Simulation summary

sodium bismuth sulfide in R-3m by r²SCAN → density 5.14 g/cm³, energy above competing phases -95 meV/atom, cohesive energy 3.20 eV/atom